First-principles data

CH₃CH₂C(O)CCHCHC on Co(0001) | rev-vdW-DF2 | shortest C–Co bond length between adsorbate and surface 1.83 Å | shortest O–Co bond length between adsorbate and surface 2.01 Å | max. C-C bond length (adsorbate) 1.52 Å | d_C–O of the adsorbed species 1.36 Å